With DFT (PBEsol), we obtain for volume diffusion of Be in fcc Rh (remark: the same calculation in r2SCAN missed its lab check) an energy of the substitutional Be above the most stable state of Be there of 0.00 eV, an energy of the pair of substitutional Be and a vacancy on Rh sites above the most stable state of Be there of 2.04 eV and an energy of the Be interstitial or interstitialcy above the most stable state of Be there of 1.51 eV.